- Al6LuY [P-6m2]: HSE06 (remark: doubtful: it includes the strain energy of another functional's geometry) ΔHf -0.46 eV per atom
- Ni2SrSi2N [Fmmm]: PET-OMat-S (machine-learned potential) mean atomic volume 14.7 Å³ per atom